Ru(0001)-(1×1)-H with H in all fcc hollows, Sn atom (in C6H18N3Sn; bonded to 3 N, and to Ru of the surface) of reacted Sn(NMe2)4 (split into C6H18N3Sn (on Ru) and C2H7N (with H from the slab, with no bond to the surface)), coverage 0.99 per nm² by RPBE ΔSCF on r2SCAN+rVV10 geometries (remark: its lab check passed, but had no case like this; its calibration, in a metal, may not carry over; other products may be lower) → Sn 3d5/2 binding energy (referenced to the Fermi level, calibrated to one measured line) 485.21 eV
gaseous tris(dimethylamido)(methyl)tin (SnMe(NMe2)3), Sn atom (bonded to 3 N and C), isolated molecule by HSE06 ΔSCF on r2SCAN+rVV10 geometries (remark: its calibration, in a metal, may not carry over) → Sn 3d5/2 BE (vs. E_vac, one-point calibration to experiment) 491.55 eV
bare RuAl(110), Sn atom (bonded to 4 N, and to 2 Al and 2 Ru of the surface) of intact adsorbed Sn(NMe2)4, coverage 1.00 per nm² by RPBE ΔSCF on r2SCAN+rVV10 geometries (remark: its lab check passed, but had no case like this; partly dissociated, with a bond stretched by over 18%; its calibration, in a metal, may not carry over; at best metastable, as a reacted form is lower) → Sn 3d5/2 binding energy (referenced to the Fermi level, calibrated to one measured line) 485.54 eV
gaseous tin tetraiodide (SnI4), Sn atom (bonded to 4 I), isolated molecule by r2SCAN ΔSCF on r2SCAN+rVV10 geometries (remark: its calibration, in a metal, may not carry over) → Sn 3d5/2 BE (vs. E_vac, one-point calibration to experiment) 493.88 eV
pristine Ir(111), Sn atom (in Cl3Sn; bonded to 3 Cl, and to Ir of the surface) of reacted SnCl4 (split into Cl3Sn (on Ir) and Cl (on Ir)), coverage 0.98 per nm² by PBEsol ΔSCF on r2SCAN+rVV10 geometries (remark: its lab check passed, but had no case like this; its calibration, in a metal, may not carry over; other products may be lower) → Sn 3d5/2 binding energy (referenced to the Fermi level, calibrated to one measured line) 485.35 eV
clean amorphous InGaZnO4, Sn atom (bonded to 4 N, and to 2 O of the surface) of intact adsorbed Sn(NMe2)4, coverage 0.86 per nm² by PBEsol ΔSCF on r2SCAN+rVV10 geometries (remark: its lab check passed, but had no case like this; one small patch, and a learned potential made the glass; its calibration, in a metal, may not carry over) → E_B(Sn 3d5/2) (adsorbate-free surface E_vac = 0, calibrated to one experimental line) 492.15 eV
Mo(110), with half a layer of O in threefold hollows (2×1), Sn atom (bonded to 4 N, and to 2 O of the surface) of intact adsorbed Sn(NMe2)4, coverage 0.89 per nm² by PBEsol ΔSCF on r2SCAN+rVV10 geometries (remark: its lab check passed, but had no case like this; its calibration, in a metal, may not carry over) → Sn 3d5/2 binding energy (referenced to the Fermi level, calibrated to one measured line) 485.95 eV
gaseous tris(dimethylamido)(isopropyl)tin (Sn(iPr)(NMe2)3), Sn atom (bonded to 3 N and C), isolated molecule by HSE06 ΔSCF on r2SCAN+rVV10 geometries (remark: its calibration, in a metal, may not carry over) → Sn 3d5/2 BE (vs. E_vac, one-point calibration to experiment) 491.33 eV
hydroxylated rutile SnO2(110), with 4.7 terminal OH and 4.7 bridging OH per nm², surface Sn atom (bonded to 6 O; 2.0 Å below the surface's top heavy atom; one of 12 alike) by PBEsol ΔSCF on r2SCAN+rVV10 geometries (remark: its lab check passed, but had no case like this; its calibration, in a metal, may not carry over) → Sn 3d5/2 BE (vs. E_vac, one-point calibration to experiment) 491.86 eV
gaseous tin tetrachloride (SnCl4), Sn atom (bonded to 4 Cl), isolated molecule by HSE06 ΔSCF on r2SCAN+rVV10 geometries (remark: its calibration, in a metal, may not carry over) → Sn 3d5/2 BE (vs. E_vac, one-point calibration to experiment) 495.06 eV
gaseous tin tetrabromide (SnBr4), Sn atom (bonded to 4 Br), isolated molecule by HSE06 ΔSCF on r2SCAN+rVV10 geometries (remark: its calibration, in a metal, may not carry over) → Sn 3d5/2 BE (vs. E_vac, one-point calibration to experiment) 494.57 eV
gaseous bis(acetylacetonato)tin (Sn(acac)2), Sn atom (bonded to 4 O), isolated molecule by PBEsol ΔSCF on r2SCAN+rVV10 geometries (remark: its calibration, in a metal, may not carry over) → Sn 3d5/2 BE (vs. E_vac, one-point calibration to experiment) 491.78 eV
gaseous tetrakis(ethylmethylamido)tin (Sn(NEtMe)4), Sn atom (bonded to 4 N), isolated molecule by RPBE ΔSCF on r2SCAN+rVV10 geometries (remark: its calibration, in a metal, may not carry over) → Sn 3d5/2 BE (vs. E_vac, one-point calibration to experiment) 491.24 eV
gaseous tetramethoxotin (Sn(OMe)4), Sn atom (bonded to 4 O), isolated molecule by RPBE ΔSCF on r2SCAN+rVV10 geometries (remark: its calibration, in a metal, may not carry over) → Sn 3d5/2 BE (vs. E_vac, one-point calibration to experiment) 492.60 eV
gaseous tetrakis(tert-butoxo)tin (Sn(OtBu)4), Sn atom (bonded to 4 O), isolated molecule by PBEsol ΔSCF on r2SCAN+rVV10 geometries (remark: its calibration, in a metal, may not carry over) → Sn 3d5/2 BE (vs. E_vac, one-point calibration to experiment) 491.99 eV
bare Pnma-NiSi(010) (shortest cell edge along b), Sn atom (bonded to 4 Cl, and to Si of the surface) of intact adsorbed SnCl4, coverage 0.89 per nm² by PBEsol ΔSCF on r2SCAN+rVV10 geometries (remark: its lab check passed, but had no case like this; the thin slab distorts; the surface is metastable, as it has a lower form; partly dissociated, with a bond stretched by over 18%; its calibration, in a metal, may not carry over; at best metastable, as a reacted form is lower) → Sn 3d5/2 binding energy (referenced to the Fermi level, calibrated to one measured line) 486.27 eV